Formula, Theory, Result
I4/mmm MoSi2(110) on P63/mmc V2AlC(0001), r2SCAN+rVV10, work of separation 5.10 J/m²; shortest distance across 2.42 Å; contact potential -0.776 eV
"CaF₂(110) (Fm3̄m)/BaO(100) (Fm3̄m) interface, lattice match 2", r2SCAN+rVV10, work of separation 0.522 J/m²; shortest distance across 2.42 Å; interface dipole 0.465 eV